Computed values

silicon, substitutional Cl atom, charge +2, spin 1/2, about C2v symmetry, nucleus: Si with 4 Si at 2.35 to 2.36 Å, 5.68 Å from the atom with the most spin, mean of 4 alike by DFT-HSE06 (remark: the isotropic part lacks core polarization) → weakest principal silicon-29 hyperfine coupling -12.6 MHz, median-magnitude eigenvalue of A(²⁹Si) -12.8 MHz, largest-magnitude principal value of the ²⁹Si hyperfine tensor -15.6 MHz